First-principles data

- amorphous InGaZnO4 (cooled at 3 K/ps), Ga atom (bonded to 5 O; 3.80 Å from the defect) at an O vacancy holding two H (charge 0; as two H on metals; the missing O was bonded to 1 In, 1 Ga and 2 Zn; nearest metals Ga at 1.9 Å, Zn at 2.2 Å, In at 2.4 Å, Zn at 2.5 Å and Ga at 3.5 Å): LAK on r2SCAN geometries (remark: such values missed their lab check; a learned potential made the glass) NQCC C_Q for Ga-71 -17.6 MHz
- amorphous In-Ga-Zn-O (In:Ga:Zn = 1:3:2), Ga atom (bonded to 4 O; 3.38 Å from the defect) at interstitial H (charge +1; as a hydroxyl; nearest metals Ga at 2.3 Å, Zn at 2.4 Å, Ga at 3.3 Å, Zn at 3.3 Å and Zn at 3.4 Å): r2SCAN (remark: such values missed their lab check; a learned potential made the glass) NQCC C_Q for Ga-71 7.3 MHz, quadrupolar asymmetry parameter η_Q 0.72
- amorphous In-Ga-Zn oxide (In:Ga:Zn = 3:2:1), Ga atom (bonded to 4 O; 3.39 Å from the defect) at an O vacancy (charge 0; the missing O was bonded to 2 In and 1 Ga; nearest metals In at 1.7 Å, In at 1.8 Å, Ga at 2.4 Å, In at 3.0 Å and Ga at 3.4 Å): LAK on r2SCAN geometries (remark: such values missed their lab check; a learned potential made the glass) NQCC C_Q for Ga-71 15.5 MHz
- amorphous In-Ga-Zn-O (In:Ga:Zn = 1:3:6), Ga atom (bonded to 4 O; 3.78 Å from the defect) at an O vacancy (charge +2; the missing O was bonded to 1 Ga and 2 Zn; nearest metals Zn at 1.9 Å, Ga at 2.4 Å, Zn at 2.5 Å, Ga at 2.8 Å and Zn at 3.6 Å): HSE06 on r2SCAN geometries (remark: such values missed their lab check; a learned potential made the glass) NQCC C_Q for Ga-71 17.1 MHz
- amorphous In-Ga-Zn oxide (In:Ga:Zn = 2:1:1), Ga atom (bonded to 4 O; 3.77 Å from the defect) at interstitial H (charge -1; as H on metal; nearest metals Zn at 1.7 Å, Zn at 1.7 Å, In at 2.5 Å, Ga at 3.0 Å and Zn at 3.2 Å): LAK on r2SCAN geometries (remark: such values missed their lab check; a learned potential made the glass; usually not the lowest form at this charge) NQCC C_Q for Ga-71 22.6 MHz
- amorphous In-Ga-Zn-O (In:Ga:Zn = 2:2:1), Ga atom (bonded to 5 O at 1.90 to 2.02 Å), undefected host, quenched structure no. 3: r2SCAN with semicore states (remark: such values missed their lab check; a learned potential made the glass) NQCC C_Q for Ga-71 10.7 MHz
- amorphous In-Ga-Zn oxide (In:Ga:Zn = 1:4:1), Ga atom (bonded to 4 O; 3.14 Å from the defect) at interstitial H (charge -1; as H on metal; nearest metals Ga at 1.6 Å, Ga at 1.7 Å, Ga at 2.9 Å, Ga at 3.1 Å and Ga at 3.2 Å): LAK on r2SCAN geometries (remark: such values missed their lab check; a learned potential made the glass; usually not the lowest form at this charge; the sign means little, as η is near 1) NQCC C_Q for Ga-71 -14.4 MHz
- indium gallium oxide (amorphous, 1 In per 5 Ga), Ga atom (bonded to 5 O at 1.82 to 2.18 Å), undefected host, quenched structure no. 2: HSE06 on r2SCAN geometries (remark: such values missed their lab check; a learned potential made the glass; the sign means little, as η is near 1) NQCC C_Q for Ga-71 21.7 MHz
- amorphous In-Ga-Zn-O (In:Ga:Zn = 1:2:1), Ga atom (bonded to 5 O; 3.53 Å from the defect) at interstitial H (charge -1; as H on metal; nearest metals In at 1.8 Å, Ga at 2.2 Å, Ga at 2.7 Å, Zn at 3.1 Å and In at 3.1 Å): r2SCAN (remark: such values missed their lab check; a learned potential made the glass; usually not the lowest form at this charge) NQCC C_Q for Ga-71 12.7 MHz, quadrupolar asymmetry parameter η_Q 0.78
- amorphous-phase Ga2O3, Ga atom (bonded to 5 O; 3.79 Å from the defect) at interstitial H (charge -1; as H on metal; nearest metals Ga at 1.5 Å, Ga at 2.9 Å, Ga at 2.9 Å, Ga at 3.0 Å and Ga at 3.3 Å): HSE06 on r2SCAN geometries (remark: such values missed their lab check; a learned potential made the glass; usually not the lowest form at this charge; the sign means little, as η is near 1) NQCC C_Q for Ga-71 6.6 MHz
- indium gallium oxide (amorphous, 3 In per 1 Ga), Ga atom (with a share of the trapped electrons; neighbours O at 1.86, 1.88 and 1.94 Å; nearest metal In at 2.66 Å; 1.47 Å from the defect) at an O vacancy (charge 0; the missing O was bonded to 3 In and 1 Ga; nearest metals Ga at 1.5 Å, In at 1.8 Å, In at 2.4 Å, In at 3.3 Å and Ga at 3.3 Å): r2SCAN (remark: such values missed their lab check; a learned potential made the glass) NQCC C_Q for Ga-71 -17.1 MHz, quadrupolar asymmetry parameter η_Q 0.84
- amorphous In-Ga oxide (In:Ga = 1:1), Ga atom (bonded to 4 O; 3.58 Å from the defect) at interstitial H (charge -1; as H on metal; nearest metals Ga at 1.5 Å, In at 1.9 Å, In at 3.1 Å, Ga at 3.2 Å and Ga at 3.2 Å): LAK on r2SCAN geometries (remark: such values missed their lab check; a learned potential made the glass; usually not the lowest form at this charge) NQCC C_Q for Ga-71 33.6 MHz